{"formula": "At8 Cd3 Sn1", "sg": "Pm", "xc": "HSE06", "remark": "doubtful: it includes the strain energy of another functional's geometry", "alloy formation enthalpy from the R-3m parent compounds CdAt2 and SnAt2 [meV per atom]": 6.578}
{"formula": "(100) In1 K1 Te2 surface", "sg": "I4/mcm", "case": "t_film = 4.3 Å", "xc": "HSE06", "ionisation energy [eV]": 5.95}
{"formula": "chalcopyrite CuInSe2", "case": "Li dopant on an In site, sublattice concentration 1/10", "xc": "HSE06", "remark": "doubtful: it includes the strain energy of another functional's geometry", "substitutional energy [eV]": 0.91}
{"formula": "Ge2 Mn6 P1", "sg": "P-62m", "case": "neutral Mn-on-Ge antisite defect, vs. pure elements, 27 atoms/cell", "xc": "PBEsol", "remark": "doubtful: it relaxed to a cell whose proportions differ from the given one's by over 8%", "formation energy E_f [eV]": 1.34}
{"formula": "(010) Cu2 Hg1 Se1 Si1 Te3 surface", "sg": "Cm", "case": "t_film = 12.8 Å", "xc": "OFR2", "remark": "doubtful: it includes the strain energy of another functional's geometry", "surface formation energy [J m-2]": 0.48}
{"formula": "Ag1 Au1 Mg2", "sg": "P4/mmm", "case": "neutral Au vacancy, supercell size: 32 atoms", "xc": "HSE06", "DOS near E_F (about ±0.4 eV) [states/eV per atom]": 0.246}
{"formula": "Mo1 Te8 V1 W2", "sg": "Imm2", "case": "neutral native Te interstitial, vs. pure elements, 24 atoms/cell", "xc": "PET-OMat-S (machine-learned potential)", "remark": "doubtful: it includes the strain energy of another functional's geometry", "formation energy E_f [eV]": 2.53}
{"formula": "Br6 Ca1 Sn2", "sg": "C2/m", "case": "2D sheet, 2-layer stack", "xc": "HSE06", "CBM effective mass [m0]": 0.43}
{"formula": "Fe1 La2 Li1 O6", "sg": "R-3", "case": "Bi dopant on a Fe site, sublattice concentration 1/4", "xc": "r²SCAN", "remark": "not the ground state", "lattice parameter along the a axis [Å]": 5.534, "c-axis length [Å]": 13.32, "mean dopant–neighbour distance over the 6 closest atoms [Å]": 2.062, "volume change per atom [%]": 5.030}
{"formula": "Al1 As3 B1 Ga1", "sg": "Imm2", "xc": "PBEsol", "remark": "without LO-TO splitting", "highest-frequency Γ mode without LO–TO splitting [cm-1]": 581}
{"formula": "Ag2 Al3 La1", "sg": "P6/mmm", "case": "neutral native Al interstitial, vs. pure elements, 36 atoms/cell", "xc": "r2SCAN+SOC", "remark": "doubtful: it includes the strain energy of another functional's geometry", "formation energy E_f [eV]": 1.92}
{"formula": "Ba2 Nb5 O9", "sg": "P4/mmm", "xc": "r²SCAN", "DOS near E_F (about ±0.4 eV) [states/eV per atom]": 0.169}